DFT results

| crystal | symmetry | case | functional | remark | electronic density of states near the Fermi level (within about 0.2 eV) [states/eV per atom] |
|---|---|---|---|---|---|
| rhombohedral Cu₃Ni₂ | R-3m | - | RPBE | - | 0.720 |
| tetragonal Ni₄ZrAs₂(001) slab | P4₂/mnm | d_slab = 9.3 Å | DFT (PBE) | - | 0.824 |
| CrSi2-type TaGe₂(0001) slab | - | d_slab = 11.2 Å | rev-vdW-DF2 | - | 0.716 |
| trigonal FeZnTe₂(11-20) slab | P-3m1 | d_slab = 8.3 Å | DFT (PBE) | doubtful | 0.928 |